GGA-PBEsol run on HfTi₃Si₄ (Pmmm) (remark: doubtful: it includes the strain energy of another functional's geometry) finished: formation energy = -0.58 eV/atom